First-principles data

## Ni$_{3}$Sr$_{2}$ [Immm]
PBEsol results
density of states N(E) averaged over approximately E$_{F}$ ± 0.2 eV: 0.648 states/eV per atom
Hill-averaged shear modulus G$_{H}$: 28.84 GPa
modulus of elasticity (Hill average): 74.57 GPa
Poisson's ratio (Hill): 0.293
longitudinal sound speed in the polycrystalline material: 4.052 km/s
polycrystalline transverse sound velocity: 2.194 km/s

## NaReO4 [I41/a], (001) surface, 8.7 Å film
r2SCAN results
ionisation energy: 8.44 eV

## AlGa$_{5}$Co$_{6}$ [Cmmm]
r2SCAN results
cell parameter a: 4.016 Å
b lattice parameter: 12.05 Å
lattice parameter c: 5.682 Å
mass density: 8.806 g/cc
average nearest-neighbor distance: 2.454 Å
shortest interatomic distance: 2.446 Å

## PtCo(001) slab [P4/nmm], t$_{film}$ = 14.4 Å
HSE06 results
remark: doubtful: the cells may be in different spin or electronic states, so their differences needn't come from the stated change
density of states N(E) averaged over approximately E$_{F}$ ± 0.2 eV: 0.366 states/eV per atom
spin polarization near the Fermi level: -29.98 %
maximum local spin moment: 2.284 Bohr magnetons

## SnIn$_{2}$Te [I$\bar{4}$2d], Bi on the Sn site, site fraction 1/8
HSE06 results
remark: doubtful: it includes the strain energy of another functional's geometry
substitution energy E$_{sub}$: 0.36 eV

## Pd$_{2}$Ca$_{4}$N [I4/mmm]
r2SCAN results
calculated electronic band gap: 0.00 eV

## Li$_{6}$S$_{2}$Se [C2/m]
LDA results
calculated widest band gap in the vicinity of the Fermi level: 3.086 eV
calculated energy gap between occupied and unoccupied states: 3.086 eV

## ZnBeS$_{2}$ [Pmn2$_{1}$]
PBEsol results
mean high-frequency relative permittivity: 5.752
zero-frequency electronic refractive index (directional average): 2.398

## ScGeSe [P4/nmm]
HSE06 results
E$_{form}$: -1.17 eV/atom

## Ni$_{6}$Pt$_{5}$Mn(010) slab [Cmmm], t$_{film}$ = 16.8 Å
GAM results
remark: doubtful: it includes the strain energy of another functional's geometry
surface energy per unit area: 1.75 J m⁻²

## Zr$_{2}$Hf$_{4}$CN$_{5}$ [C2/m], neutral missing N atom (site 3 of 3), 36-atom cell, chemical potentials of the pure elements
PBEsol results
defect formation enthalpy ΔH$_{f}$: 3.31 eV

## CaNi4Sn6 [I-42m], (001) surface, 9.4 Å film
optB88-vdW results
electron work function: 4.36 eV

## GaFe [R$\bar{3}$m], Cd on the Ga site (site 1 of 3), site fraction 1/13
PBEsol+DMFT results
maximum dynamically screened moment of a d shell in the paramagnetic state: 1.918 Bohr magnetons
max. d-shell μ$_{inst}$: 2.373 Bohr magnetons

## HgMg$_{5}$O$_{6}$ [C2/m]
MACE-MPA-0+D3(BJ) (machine-learned potential) results
volume: 10.2 Å³ per atom

## SnGeO4 [Pmmm], (100) surface, 7.6 Å film
PBEsol+D3(BJ) results
E$_{vac}$ − E$_{CBM}$: 6.04 eV

## Ru$_{2}$CaCP [Cmcm]
r2SCAN results
volume: 14.7 Å³ per atom

## Cu$_{3}$Sr$_{2}$Se$_{2}$O$_{2}$ [I4/mmm], neutral missing Sr atom, 36-atom supercell
r2SCAN results
remark: doubtful: a missing or small moment may come from starting with too little spin, or none
density of states N(E) averaged over approximately E$_{F}$ ± 0.4 eV: 0.396 states/eV per atom

## Cu$_{2}$Mg(10$\bar{1}$0) slab [P6$_{3}$/mmc], t$_{film}$ = 4.3 Å
PET-OMat-S (machine-learned potential) results
surface energy per unit area: 1.19 J m⁻²

## Pb2Cd6Se4TeS3 [Fmm2]
HSE06 results
remark: doubtful: the cell and its end members may not have kept one structure
PbCd$_{3}$Se$_{2}$Te$_{2}$–PbCd$_{3}$Se$_{2}$S$_{2}$ mixing energy (Pmm2 endmembers as reference): 1.800 meV per atom

## škáchaite (CoCaC$_{2}$O$_{6}$), N on the O site, site fraction 1/24
r2SCAN results
total spin magnetic moment of the cell: 13 Bohr magnetons
maximum local spin moment: 2.787 Bohr magnetons

## 211 MAX phase AlTa$_{2}$C, Ir on the Ta site, site fraction 1/16
optB86b-vdW results
remark: doubtful: it includes the strain energy of another functional's geometry
substitution energy E$_{sub}$: 2.05 eV

## Cu2CdIn2Se5 [Cm], (010) surface, 6.2 Å film
HSE06 results
E$_{vac}$ − E$_{CBM}$: 4.60 eV

## Al$_{4}$CuCo [P3m1], neutral Cu on the Al site (next to 6 Al, 3 Co and 3 Cu), 24-atom supercell
LDA results
density of states N(E) averaged over approximately E$_{F}$ ± 0.4 eV: 0.523 states/eV per atom
spin polarization near the Fermi level: -10.27 %
maximum local spin moment: 0.558 Bohr magnetons

## Cd$_{2}$AgCu$_{3}$Si$_{2}$S$_{4}$Te$_{4}$ [C2]
PET-OMAD-S+D3(BJ) (machine-learned potential) results
volume: 22.6 Å³ per atom